Computed values

Formula & Space group & Case & Theory & Remark & Result \\
\hline
Ca2S5O & C2 & - & r2SCAN & - & volume 21.6 Å³/atom \\
rhombohedral Cs$_2$TeN$_2$ & R$\bar{3}$m & - & PBEsol & without LO-TO splitting & highest zone-center phonon 2230 cm-1 \\
monoclinic Sr$_4$AsSbBr$_2$ & P2/m & - & HSE06 & - & volume 35.5 Å³/atom \\
cubic CdSe & F$\bar{4}$3m & -3% biaxial strain in the (110) plane, other dimensions held & PBEsol & - & energy relative to the unstrained cell 19.61 meV/atom; mean in-plane stress, positive in tension -3.950 GPa \\
hexagonal NaKRbAs & P6$_3$mc & - & HSE06 & - & formation energy -0.39 eV/atom \\
orthorhombic Ru$_7$Ti & Fmm2 & - & r2SCAN & - & resistivity at 300 K 27.2 μΩ cm \\
tetragonal Cd$_2$ZnLa$_3$ & P4/mmm & - & r2SCAN & - & resistivity times mean free path, ρλ (in the basal plane) 17.65 10⁻¹⁶ Ω m²; resistivity times mean free path, ρλ (along c) 16.69 10⁻¹⁶ Ω m²; Poisson's ratio (Hill average) 0.301; longitudinal speed of sound in a polycrystal 3.343 km/s; transverse speed of sound in a polycrystal 1.785 km/s; elastic Debye temperature 193.3 K \\
trigonal Al$_2$Mg$_2$S$_2$Se$_3$ & P$\bar{3}$m1 & - & MGGAC & - & hole mass (harmonic mean over directions) 0.656 m_e \\